compound & symmetry & case & observed & theory & remark & result \\
\hline
La2Y4Sn3O2 (lanthanum yttrium tin oxide) & I4/mmm, tetragonal & neutral Y on the Sn site (YSn) (9-fold site), 33-atom supercell & - & r²SCAN & - & near-Fermi-level density of states (DOS, window half-width ≈ 0.4 eV) 0.523 states/eV per atom \\
La8As3PSe4 & R-3m, rhombohedral & Hf-on-La substitution (HfLa) (next to 2 As, 1 P and 3 Se), 1 of 16 replaced & - & GGA-PBEsol & - & near-Fermi-level density of states (DOS, window half-width ≈ 0.4 eV) 0.440 states/eV per atom \\
TaMo3Se6Te2 & Cm & - & - & r2SCAN+rVV10 & - & near-Fermi-level density of states (DOS, window half-width ≈ 0.4 eV) 0.364 states/eV per atom \\
HfW3N2 & P4mm & - & - & HSE & - & near-Fermi-level density of states (DOS, window half-width ≈ 0.4 eV) 0.235 states/eV per atom \\
CaMnRuSi2 (calcium manganese ruthenium silicide) & I-4m2, tetragonal & Ge-on-Si substitution (GeSi), 1 of 10 replaced & - & GGA-PBEsol & - & near-Fermi-level density of states (DOS, window half-width ≈ 0.4 eV) 0.521 states/eV per atom; spin polarization ratio near the Fermi energy -7.56 %; total spin moment per cell 11.73 μB; maximum site-projected spin moment 2.464 μB \\
Zr2TiGa2 & C2/m & Mo substituting for Ti, 1 in 7 & - & vdW-DF-cx & - & near-Fermi-level density of states (DOS, window half-width ≈ 0.4 eV) 0.942 states/eV per atom \\
HfZr2TiSi8 (hafnium zirconium titanium silicide) & Amm2, orthorhombic & - & - & HSE & - & near-Fermi-level density of states (DOS, window half-width ≈ 0.4 eV) 0.215 states/eV per atom \\
L21 MnCo2Ge & - & - & ordered moment = 3.6 μB (L21, for Mn) & GGA-PBEsol & - & near-Fermi-level density of states (DOS, window half-width ≈ 0.4 eV) 0.401 states/eV per atom; spin polarization ratio near the Fermi energy 62.67 %; maximum site-projected spin moment 2.984 μB \\
Sc2Co6B & Fm-3m & neutral B vacancy, 36-atom cell & - & HSE & - & near-Fermi-level density of states (DOS, window half-width ≈ 0.4 eV) 0.373 states/eV per atom; spin polarization ratio near the Fermi energy -53.57 %; total spin moment per cell 27.6 μB; maximum site-projected spin moment 1.575 μB \\
permingeatite (Cu3SbSe4) & - & Mo-on-Sb substitution (MoSb), 1 of 4 replaced & - & GGA-PBEsol & doubtful: the average over energy may be far from the value at the Fermi level itself, and can even change the other way & near-Fermi-level density of states (DOS, window half-width ≈ 0.4 eV) 0.373 states/eV per atom \\
rock-salt MnN & Fm-3m & Ru substituting for Mn, 1 in 16 & - & GGA-PBEsol & not the ground state & near-Fermi-level density of states (DOS, window half-width ≈ 0.4 eV) 0.645 states/eV per atom; spin polarization ratio near the Fermi energy -17.34 %; total spin moment per cell 41.15 μB; maximum site-projected spin moment 2.490 μB \\
Ca3GaO & Pm-3m & In substituting for Ga, 1 in 8 & - & r2SCAN-L & - & near-Fermi-level density of states (DOS, window half-width ≈ 0.4 eV) 0.544 states/eV per atom \\
BaRhCu2 intermetallic & R3m, rhombohedral & Sr-on-Ba substitution (SrBa), 1 of 8 replaced & - & r²SCAN & - & near-Fermi-level density of states (DOS, window half-width ≈ 0.4 eV) 0.532 states/eV per atom \\
HfTaC2 (hafnium tantalum carbide) & R-3m, rhombohedral & neutral vacancy on the Hf sublattice (VHf), 28-atom supercell & - & rev-vdW-DF2 & - & near-Fermi-level density of states (DOS, window half-width ≈ 0.4 eV) 0.209 states/eV per atom \\
TiAgAl2 & P4mm & neutral Al vacancy (next to 8 Al and 4 Ti), 32-atom cell & - & SG4 & - & near-Fermi-level density of states (DOS, window half-width ≈ 0.4 eV) 0.620 states/eV per atom \\
Sc2ZnAl3 intermetallic & R-3m, rhombohedral & Hf-on-Sc substitution (HfSc), 1 of 8 replaced & - & DFT-LDA & - & near-Fermi-level density of states (DOS, window half-width ≈ 0.4 eV) 0.681 states/eV per atom \\
hafnium disilicide (HfSi2) & C2/c, monoclinic & Ga-on-Hf substitution (GaHf), 1 of 10 replaced & - & r²SCAN & - & near-Fermi-level density of states (DOS, window half-width ≈ 0.4 eV) 0.253 states/eV per atom \\
RbCoO6I & P312 & neutral H interstitial, 27-atom cell & - & r²SCAN & - & near-Fermi-level density of states (DOS, window half-width ≈ 0.4 eV) 0.216 states/eV per atom; spin polarization ratio near the Fermi energy -36.64 %; total spin moment per cell 2 μB; maximum site-projected spin moment 0.776 μB \\
CrB-type yttrium monosilicide & - & Sn-on-Si substitution (SnSi), 1 of 16 replaced & - & HISS & - & near-Fermi-level density of states (DOS, window half-width ≈ 0.4 eV) 0.397 states/eV per atom \\
1T-niobium(IV) sulfide & - & Mg-on-Nb substitution (MgNb), 11.1% Mg-doped & - & rVV10 & - & near-Fermi-level density of states (DOS, window half-width ≈ 0.4 eV) 0.466 states/eV per atom \\
Zr4Zn2In5 intermetallic & P2/m, monoclinic & neutral interstitial Zn (Zn(i)), 33-atom supercell & - & r²SCAN & - & near-Fermi-level density of states (DOS, window half-width ≈ 0.4 eV) 0.344 states/eV per atom \\
Cu2Al3 intermetallic & P-3m1, trigonal & Zr-on-Cu substitution (ZrCu), 1 of 18 replaced & - & AM05 & - & near-Fermi-level density of states (DOS, window half-width ≈ 0.4 eV) 0.316 states/eV per atom \\
MoVS3Se & P3m1, trigonal & neutral vacancy on the Mo sublattice (v(Mo)) (next to 6 S), 36-atom supercell & - & rVV10 & - & near-Fermi-level density of states (DOS, window half-width ≈ 0.4 eV) 0.314 states/eV per atom; spin polarization ratio near the Fermi energy -26.94 %; total spin moment per cell 5.243 μB; maximum site-projected spin moment 0.814 μB \\
NbPd4 intermetallic & I4/m, tetragonal & neutral vacancy on the Nb sublattice (VNb), 40-atom supercell & - & GGA-PBEsol & - & near-Fermi-level density of states (DOS, window half-width ≈ 0.4 eV) 0.799 states/eV per atom \\